tetragonal MnFe4SiB2 [I4/mcm, no. 140]
functional: r2SCAN meta-GGA
logarithmic derivative of the magnetic moment with respect to volume: 1.07
modulus of hydrostatic compression: 206 GPa

hexagonal Hf2Co12P7 [P-6, no. 174]
functional: r2SCAN meta-GGA
logarithmic derivative of the magnetic moment with respect to volume: 0.93
modulus of hydrostatic compression: 234 GPa

ZrMn6Ge5Sb [P-6m2]
functional: r2SCAN meta-GGA
logarithmic derivative of the magnetic moment with respect to volume: 1.20
modulus of hydrostatic compression: 126 GPa

Ti10CrBi4Sb [I422]
functional: r2SCAN meta-GGA
logarithmic derivative of the magnetic moment with respect to volume: 3.65
modulus of hydrostatic compression: 103 GPa

tetragonal Zr4FeIr [I422, no. 97]
functional: r2SCAN meta-GGA
logarithmic derivative of the magnetic moment with respect to volume: 3.10
modulus of hydrostatic compression: 126 GPa

tetragonal Mn2RhPt [I4/mmm, no. 139]
functional: r2SCAN meta-GGA
logarithmic derivative of the magnetic moment with respect to volume: 0.63
modulus of hydrostatic compression: 164 GPa

Mn2GaC MAX phase [P63/mmc]
functional: r2SCAN meta-GGA
logarithmic derivative of the magnetic moment with respect to volume: 0.70
modulus of hydrostatic compression: 164 GPa

rhombohedral Gd7O12 [R-3, no. 148]
functional: r2SCAN meta-GGA
logarithmic derivative of the magnetic moment with respect to volume: 0.13
modulus of hydrostatic compression: 138 GPa

hexagonal Laves phase TaFe2
functional: r2SCAN meta-GGA
logarithmic derivative of the magnetic moment with respect to volume: 1.26
modulus of hydrostatic compression: 194 GPa

cubic Cr3Pt [Pm-3n, no. 223]
functional: r2SCAN meta-GGA
logarithmic derivative of the magnetic moment with respect to volume: 1.69
modulus of hydrostatic compression: 121 GPa

tetragonal Fe5B2P [I4/mcm, no. 140]
functional: r2SCAN meta-GGA
logarithmic derivative of the magnetic moment with respect to volume: 0.96
modulus of hydrostatic compression: 205 GPa

monoclinic V3CrAl [C2/m, no. 12]
functional: r2SCAN meta-GGA
logarithmic derivative of the magnetic moment with respect to volume: 3.57
modulus of hydrostatic compression: 129 GPa

tetragonal V3WRu2 [P4/mmm, no. 123]
functional: r2SCAN meta-GGA
logarithmic derivative of the magnetic moment with respect to volume: 6.73
modulus of hydrostatic compression: 261 GPa

tetragonal V5Mn4Ga [P4/mmm, no. 123]
functional: r2SCAN meta-GGA
logarithmic derivative of the magnetic moment with respect to volume: 1.68
modulus of hydrostatic compression: 96.1 GPa

cubic CoGa4 [Im-3m, no. 229]
functional: r2SCAN meta-GGA
logarithmic derivative of the magnetic moment with respect to volume: 1.40
modulus of hydrostatic compression: 96.7 GPa

orthorhombic WFe2B4 [Immm, no. 71]
functional: r2SCAN meta-GGA
logarithmic derivative of the magnetic moment with respect to volume: 2.68
modulus of hydrostatic compression: 269 GPa